Calculated properties

Calculations on cleavage on the (0001) plane of GeTe (R3m) (polar rhombohedral structure, cut between atomic planes 2.24 Å apart, with Ge outermost on one side and Te on the other) with DFT (r2SCAN) (remark: on a k-mesh that may miss the band edges) yield a theoretical bandgap at a rigid opening displacement of 1.05 Å of 0.48 eV, a theoretical bandgap at a rigid opening displacement of 1.4 Å of 0.35 eV, a theoretical bandgap at a rigid opening displacement of 1.9 Å of 0.22 eV, a theoretical bandgap at a rigid opening displacement of 2.6 Å of 0.07 eV and a theoretical bandgap at a rigid opening displacement of 3.6 Å of 0.00 eV.
Calculations on cleavage on the (001) plane of TiO2 (P42/mnm) (rutile-type structure, cut between atomic planes 1.48 Å apart, with Ti and O outermost on both sides) with DFT (r2SCAN) (remark: on a k-mesh that may miss the band edges) yield a theoretical bandgap at a rigid opening displacement of 0.15 Å of 2.17 eV, a theoretical bandgap at a rigid opening displacement of 0.3 Å of 2.14 eV, a theoretical bandgap at a rigid opening displacement of 0.45 Å of 2.13 eV, a theoretical bandgap at a rigid opening displacement of 0.49 Å of 2.12 eV, a theoretical bandgap at a rigid opening displacement of 0.6 Å of 2.12 eV and a theoretical bandgap at a rigid opening displacement of 0.8 Å of 2.10 eV.
With HSE06 on r2SCAN geometries, we obtain for CdTe (F-43m) (pure shear stress on the (001) plane in the [100] direction) (remark: on a coarse k-mesh that may miss the band edges) an Eg at σ_max(r2SCAN) of 0.34 eV.
Calculations on CuI (F-43m) (pure shear stress on the (111) plane in the [11-2] direction) with HSE06 on r2SCAN geometries (remark: on a coarse k-mesh that may miss the band edges) yield an Eg at σ_max(r2SCAN) of 2.36 eV.
Calculations on cleavage fracture on (10-10) planes in ZrS2 (P-3m1) (1T polytype, split across a 1.06 Å interplanar gap, sulfur exposed on both sides) with r2SCAN+rVV10 (remark: on a k-mesh that may miss the band edges) yield a theoretical bandgap at a rigid opening displacement of 0.15 Å of 1.14 eV, a theoretical bandgap at a rigid opening displacement of 0.3 Å of 1.11 eV, a theoretical bandgap at a rigid opening displacement of 0.45 Å of 1.10 eV, a theoretical bandgap at a rigid opening displacement of 0.53 Å of 1.10 eV, a theoretical bandgap at a rigid opening displacement of 0.6 Å of 1.11 eV and a theoretical bandgap at a rigid opening displacement of 0.8 Å of 1.14 eV.